At the HSE06 ΔSCF on r2SCAN geometries level, a Ga atom (neighbours O at 1.86, 1.88, 1.95 and 2.02 Å; H at 1.74 Å; nearest metal Ga at 2.86 Å; 1.63 Å from the defect) at an O vacancy holding two H (charge +2; as one H on metal and a hydroxyl; the missing O was bonded to 3 Ga; nearest metals Ga at 1.6 Å, Ga at 2.0 Å, Ga at 2.7 Å, Ga at 3.4 Å and Ga at 3.4 Å) in amorphous Ga-Zn-O with Ga:Zn = 2:1 (remark: not checked against measurements; a learned potential made the glass; includes a lasting rearrangement of the glass; without the cell's charged background, about 0.2 eV higher per unit of positive charge) shows a core-level Ga 2p binding-energy shift (relative to its element's mean in the defect-free film) of 0.50 eV. At the HSE06 ΔSCF on r2SCAN geometries level, a Ga atom (neighbours O at 1.80, 1.84 and 1.87 Å; H at 1.72 Å; nearest metal In at 3.15 Å; 1.72 Å from the defect) at an O vacancy holding one H (charge -1; as H on metal; the missing O was bonded to 2 In, 1 Ga and 1 Zn; nearest metals Zn at 1.9 Å, Ga at 2.0 Å, In at 2.6 Å, In at 2.8 Å and Ga at 3.2 Å) in a-InGaZnO4 at a low density of 5.53 g/cm³ (remark: not checked against measurements; a learned potential made the glass; metals trap two of the electrons, and in HSE06 such forms are almost never as stable as charge +1; without the cell's charged background, about 0.2 eV higher per unit of positive charge) shows a core-level Ga 2p binding-energy shift (relative to its element's mean in the defect-free film) of 0.28 eV. According to r2SCAN ΔSCF, a Ga atom (neighbours O at 1.90, 1.90, 1.97 and 2.09 Å; H at 1.56 Å; nearest metal Ga at 2.92 Å; 1.56 Å from the defect) at interstitial H (charge -1; as H on metal; nearest metals Ga at 1.6 Å, Ga at 2.5 Å, Ga at 2.8 Å, Ga at 3.0 Å and Ga at 3.3 Å) in amorphous Ga-Zn-O with Ga:Zn = 5:1 (remark: not checked against measurements; a learned potential made the glass; usually not the lowest form at this charge; without the cell's charged background, about 0.2 eV higher per unit of positive charge) has a core-level Ga 2p binding-energy shift (relative to its element's mean in the defect-free film) of -0.66 eV. At the HSE06 ΔSCF on r2SCAN geometries level, a Ga atom (with a share of the trapped electrons; neighbours O at 1.86, 1.90 and 1.94 Å; nearest metal In at 2.76 Å; 3.07 Å from the defect) at interstitial H (charge -1; as a hydroxyl; nearest metals Zn at 2.7 Å, Ga at 2.7 Å, Zn at 2.7 Å, In at 2.8 Å and In at 3.0 Å) in amorphous phase of In-Ga-Zn-O with 4:2:3 cation stoichiometry (remark: not checked against measurements; a learned potential made the glass; metals trap two of the electrons, and in HSE06 such forms are almost never as stable as charge +1; includes a lasting rearrangement of the glass; without the cell's charged background, about 0.2 eV higher per unit of positive charge) shows a core-level Ga 2p binding-energy shift (relative to its element's mean in the defect-free film) of -0.28 eV.